DFT results

wurtzite HgS / Stillinger-Weber (force field) / Voigt–Reuss–Hill shear modulus: 24.23 GPa / isotropic Young's modulus in the Voigt–Reuss–Hill (VRH) scheme: 65.04 GPa / c11: 102.8 GPa / c12: 54.03 GPa / c13: 49.03 GPa / c33: 107.8 GPa
AgTe₂Y (space group P3̄m1) / AM05 / Voigt–Reuss–Hill shear modulus: 22.75 GPa / isotropic Young's modulus in the Voigt–Reuss–Hill (VRH) scheme: 60.20 GPa / c11: 87.55 GPa / c12: 39.27 GPa / c13: 40.56 GPa
GaS (space group P3̄m1) / HSE06+D3 (remark: doubtful: the result may have an error that comes from the set-up or the analysis) / Voigt–Reuss–Hill shear modulus: 18.39 GPa / isotropic Young's modulus in the Voigt–Reuss–Hill (VRH) scheme: 40.79 GPa / c11: 113.1 GPa / c12: 23.84 GPa / c13: -5.73 GPa / c33: 8.23 GPa
CdS₅SeZn₅ (space group P3m1) / Stillinger-Weber (force field) / Voigt–Reuss–Hill shear modulus: 31.66 GPa / isotropic Young's modulus in the Voigt–Reuss–Hill (VRH) scheme: 84.03 GPa / c11: 124.6 GPa / c12: 57.72 GPa / c13: 57.58 GPa / c33: 134.6 GPa